{"formula": "the gas-phase protolysis RhH(CO)4 + HBr → RhBr(CO)4 + H2", "xc": "ωB97X-D3(BJ)", "r(Rh–H) of the reacting bond in the first reactant [angstrom]": 1.58, "MBO(Rh–H) for the reacting bond in the first reactant": 0.78, "Hirshfeld charge q_Rh in reactant 1 [e]": 0.16, "bond distance d(H–Br) (reactant 2, reacting bond) [angstrom]": 1.42, "BO_Mayer(H–Br) of the reacting bond in reactant 2": 0.99}
{"formula": "the gas-phase ligand exchange RhH2F4 + AlH3 → RhH3F3 + AlH2F", "xc": "ωB97X-D3(BJ)", "remark": "a species has a lower, rearranged form", "new Rh–H bond length in the first product [angstrom]": 1.56, "Mayer bond order between the newly bonded Rh and H atoms in the first product": 0.78, "charge on Rh in the first product from Hirshfeld population analysis [e]": 0.69}